Computed values

At the PBEsol+DMFT level, a neutral Se vacancy defect (next to 2 Cr, 1 Ga and 1 Zn) in Zn₂Cr₃GaSe₈ in #166 (supercell of 28 atoms) (remark: not the ground state) shows a largest lasting moment of a d shell in the paramagnet of 3.984 μB and a largest instantaneous moment of a d shell of 4.088 μB. According to rVV10, Sb₂SSeI₂ in #6 has a formation energy of -0.51 eV per atom. At the hybrid DFT (HSE06) level, the ordered ZrNi₂In₀.₅Ga₀.₅ (11-20) surface in #164 (10.4 Å slab) shows a density of states within about 0.2 eV of the Fermi level of 0.485 states/eV per atom. At the DFT (PBEsol) level, Ta2Fe3Co in P63/mmc shows a density of states within about 0.4 eV of the Fermi level of 1.246 states/eV per atom, a spin polarisation near the Fermi level of 5.64 %, a shear modulus (Hill average) of 116.1 GPa, a Young's modulus (Hill average) of 302.0 GPa, an elastic constant C11 of 445.4 GPa and an elastic constant C12 of 184.8 GPa.